compound & space group & functional & remark & mixing energy relative to Ta$_{3}$Sn and Ta$_{3}$In in the Pm$\bar{3}$n structure [meV per atom] \\
\hline
In1 Sn1 Ta6 & Pm$\bar{3}$ & r2SCAN+rVV10 & doubtful: it includes the strain energy of another functional's geometry & 3.998 \\